Calculated properties

transition-state theory on RPBE with r²SCAN+rVV10's prefactor run on single Ni adatom on the Cu(110) surface (remark: the same calculation in r2SCAN+rVV10 missed its lab check on barriers) finished: hop frequency per pathway in the easiest direction at 25 °C = 1.3e+07 s⁻¹, hop frequency per pathway in the easiest direction at 100 °C = 1.5e+08 s⁻¹, hop frequency per pathway in the easiest direction at 250 °C = 2.5e+09 s⁻¹, hop frequency per pathway in the easiest direction at 400 °C = 1.2e+10 s⁻¹